{"compound": "O vacancy with added S near the amorphous SiO2/amorphous InGaZnO4 interface", "system": "1.2 Å into the amorphous InGaZnO4 from interface 2", "method": "r²SCAN", "remark": "one site in one model; shallow levels aren't counted", "Fermi-level-independent charge state in the band gap of amorphous InGaZnO4 [e]": 0.00}
{"compound": "WOI2(ads) → WI2(ads) + O(ads) on Si-terminated tetragonal WSi2(112)", "method": "RPBE//rev-vdW-DF2", "remark": "this method puts whole depositions too far uphill; the surface itself rearranges", "reaction energy E_rxn, non-interacting separate adsorbates [eV]": -0.63}
{"compound": "Pca2₁ HfO2 with 12.5% Al on cation sites, compensated by vacancies on 3.12% of O sites", "system": "(001) film at +2% biaxial strain, one quasi-random Hf28Al4O62 cell, single domain, axis 1 the long one and 3 along the polarization as counted from fluorite", "method": "r2SCAN+rVV10", "remark": "not checked against measurements; a more distorted form of the stress-free polar phase is lower", "elastic constant C11 [GPa]": 165, "elastic constant C22 [GPa]": 349, "elastic constant C33 [GPa]": 306, "elastic constant C23 [GPa]": 111, "elastic constant C13 [GPa]": 30, "elastic constant C12 [GPa]": 68}
{"compound": "the gas-phase dissociative ionization e⁻ + SnI4 → SnI3⁺ + I + 2 e⁻", "method": "r2SCAN-D4//ωB97X-D3(BJ)", "remark": "not checked against measurements", "Eth (thermochemical, 0 K) [eV]": 9.93}
{"compound": "the Si vacancy on Lu/Si-terminated CrB-type LuSi(001)", "system": "ideal cut", "method": "r²SCAN", "remark": "not checked against measurements; may include the magnetism of the slab's underside; uses lower magnetic states in which it wasn't relaxed; this ideal face wouldn't be stable in equilibrium", "Vineyard attempt frequency across [100] [THz]": 45, "imaginary frequency at the top of the migration barrier across [100], given as a positive number [THz]": 3.2}
{"compound": "BaNi2P4", "space_group": "Immm", "system": "r2SCAN structure, axes a < b < c", "method": "GGA-PBEsol", "ballistic-limit conductance per cross-sectional area, current crossing the (111) plane [×10¹⁵ S/m²]": 0.357}
{"compound": "a-GaZnO (Ga:Zn = 5:1)", "system": "O atom (bonded to 3 Ga; 3.91 Å from the defect) at interstitial H (charge +1; as a hydroxyl; nearest metals Ga at 2.4 Å, Zn at 2.4 Å, Ga at 2.6 Å, Ga at 3.1 Å and Ga at 3.2 Å)", "method": "HSE06 on r2SCAN geometries", "remark": "such values missed their lab check; a learned potential made the glass", "NQCC C_Q for ¹⁷O [MHz]": 6.18}
{"compound": "Ta impurity at the (11-22) symmetric tilt boundary with [1-100] tilt axis in hexagonal close-packed Ru", "system": "one solute atom per 0.95 nm²", "method": "r²SCAN", "remark": "only its sign was checked against measurements; the host has moments that may be an artifact", "Rice-Wang change in work of separation per solute atom, solute left in its as-cleaved position (negative if embrittling) [eV]": 0.20, "Δ(2γ_int), solute left at its as-cleaved site [J m-2]": 0.03}
{"compound": "Mg/Si co-doped rocksalt GaN with 25% Mg and 25% Si on the cation sites", "system": "stress-free, one quasi-random Ga24Mg12Si12N48 cell", "method": "HSE06 on r2SCAN+rVV10 geometries", "remark": "this method missed its lab check", "theoretical energy gap (counting any defect levels) [eV]": 3.2}
{"compound": "amorphous Al2O3 with 7.2 OH per nm²", "system": "reaction [C5H9O2]* + Mo(CO)6 → [C5H9O2]Mo(CO)5* + CO at a full inhibitor layer of pivalic acid (bound by tBuCOOH + OH* → C5H9O2* + H2O; 3.6 per nm²), less one molecule per cell,, 1.11 nm² cell, gas at 10 Pa", "method": "transition-state theory on ωB97M-V//r2SCAN+rVV10", "remark": "not checked against measurements; one patch of a glass that a learned potential made; the slab has a lower form; with estimated vibrations", "log10 of the net rate per site in s⁻¹ at 150 °C, for this reaction in the absence of competing ones": -12.8, "log10 of the net rate per site in s⁻¹ at 250 °C, for this reaction in the absence of competing ones": -10.4, "log10 of the net rate per site in s⁻¹ at 350 °C, for this reaction in the absence of competing ones": -8.8}
{"compound": "reactant complex for WCl5 + SiH3NHSiH3 → W(N(SiH3)2)Cl4 + HCl in the gas phase", "system": "doublet; second reactant: a molecular model of an imide bridge; surface modeled: silicon nitride", "method": "PBE0-D3(BJ)//ωB97X-D3(BJ)", "remark": "not checked against measurements; strong spin-orbit coupling is left out", "ΔH_298 with respect to the isolated reactants [kJ mol⁻¹]": -76.1}
{"compound": "In-Ga-Zn oxide (amorphous, 1:4:1 metal atomic ratio)", "system": "O atom (neighbours Ga at 1.82 Å (which has 4 O), Ga at 1.85 Å (4 O), Zn at 1.90 Å (3 O); 2.76 Å from the defect) at an O vacancy holding two H (charge +1; as H2; the missing O was bonded to 1 In and 2 Ga; nearest metals Ga at 2.1 Å, In at 2.5 Å, Ga at 2.6 Å, Ga at 2.9 Å and Ga at 3.4 Å)", "method": "r²SCAN", "remark": "not checked against measurements; a learned potential made the glass; this form is never the stable one in HSE06", "isotropic component of the ¹⁷O hyperfine tensor [MHz]": -30.1, "¹⁷O hyperfine principal value (smallest in magnitude) [MHz]": -20.7, "oxygen-17 principal hyperfine parameter A of intermediate magnitude [MHz]": -20.9, "largest-magnitude ¹⁷O A-tensor principal component [MHz]": -48.7}